{"compound": "Ag3VO4", "space_group": "I-42m", "method": "r²SCAN", "hole mass (in the ab plane) [m_e]": 1.6, "hole mass (along c) [m_e]": 2.8}
{"compound": "Ca8Fe5Al3O20", "space_group": "P1", "method": "r²SCAN+U", "hole mass (along c) [m_e]": 1.0, "hole mass (along a) [m_e]": 15}
{"compound": "CsWSbO6", "space_group": "Ima2", "method": "r²SCAN", "hole mass (along b) [m_e]": 3.1, "hole mass (along a) [m_e]": 3.1, "hole mass (along c) [m_e]": 5.9}
{"compound": "Li2PbSiSe2S2", "space_group": "C2", "method": "r²SCAN", "hole mass (at 17° from a) [m_e]": 0.48, "hole mass (along b) [m_e]": 0.58, "hole mass (at 17° from the normal to the ab plane) [m_e]": 1.1}